{"compound": "tetragonal NbAu3Zn2", "space_group": "P4/mmm", "method": "LAK", "D(E) averaged from about 0.2 eV below to about 0.2 eV above EF [states/eV per atom]": 0.382}
{"compound": "tetragonal MnFe2MgN", "space_group": "P4/mmm", "system": "+2% biaxial strain in the (001) plane", "method": "LDA", "net spin moment [μB/atom]": 0.69}
{"compound": "Pb3Zn2S5", "space_group": "I-4m2", "method": "HSE06", "strong optical absorption onset E_onset at 10 μm⁻¹ [eV]": 2.531, "R(589 nm) [%]": 27.45, "refractive index n (λ = 589 nm)": 3.192, "imaginary part of the refractive index at 589 nm": 0.160, "refractive index n (λ = 193 nm)": 1.677, "imaginary part of the refractive index at 193 nm": 2.183}
{"compound": "CH3Cl", "space_group": "P21/c", "system": "at 2 GPa", "method": "HSE06+D3(BJ)", "lowest q = 0 optical phonon frequency ν_opt (minus sign if imaginary) [cm⁻¹]": 53.58}
{"compound": "tetragonal InScAl2N4", "space_group": "I-4m2", "method": "MACE-MPA-0 (machine-learned potential)", "atomic volume [Å³ per atom]": 10.5}
{"compound": "triclinic Sr4As2ClBr", "space_group": "P-1", "system": "at 3 GPa", "method": "PBEsol", "computed band gap [eV]": 0.22}
{"compound": "orthorhombic CsCoS2", "space_group": "Immm", "system": "-1.5% biaxial strain in the (100) plane", "method": "r2SCAN", "distance from cobalt to the furthest atom in its first coordination sphere [Å]": 2.219, "lattice strain perpendicular to the (100) planes [%]": 0.777}
{"compound": "orthorhombic ScBiO4", "space_group": "Cmmm", "system": "+1% biaxial strain in the (010) plane", "method": "LDA", "atomic volume [Å³ per atom]": 12.7}
{"compound": "monoclinic Ba2Ru3O8", "space_group": "C2/m", "method": "optB88-vdW", "D(E) averaged from about 0.4 eV below to about 0.4 eV above EF [states/eV per atom]": 0.667}
{"compound": "monoclinic Sr2LaInTe4", "space_group": "P2/m", "method": "r2SCAN", "bulk modulus K [GPa]": 35}
{"compound": "rhombohedral BAl6N6Sb", "space_group": "R3m", "method": "HSE06", "computed band gap [eV]": 0.00}
{"compound": "orthorhombic La2NiLiSn4", "space_group": "Amm2", "method": "PBEsol", "atomic volume [Å³ per atom]": 23.5}
{"compound": "tetragonal Sr2CdAg4Ga3", "space_group": "P-4m2", "method": "r2SCAN", "R(589 nm) [%]": 73.23, "refractive index n (λ = 589 nm)": 1.340, "imaginary part of the refractive index at 589 nm": 3.814, "refractive index n (λ = 193 nm)": 1.000, "imaginary part of the refractive index at 193 nm": 1.637}
{"compound": "inverse Heusler Mn2CoGe", "space_group": "F-43m", "system": "+2.4% uniaxial strain along [110]", "method": "PBEsol+DMFT", "computed band gap [eV]": 0.00}
{"compound": "trigonal Ir7Fe2", "space_group": "P-31m", "method": "PET-OMat-S (machine-learned potential)", "remark": "not the ground state", "atomic volume [Å³ per atom]": 14.0}
{"compound": "hexagonal PuMn2", "space_group": "P63/mmc", "method": "PBEsol", "remark": "doubtful: the run may have ended in a false, metastable or unconverged electronic or spin state", "D(E) averaged from about 0.4 eV below to about 0.4 eV above EF [states/eV per atom]": 2.870, "spin polarization ratio near the Fermi energy [%]": -2.42, "maximum spin magnetic moment on a single atom [μ_B]": 0.373}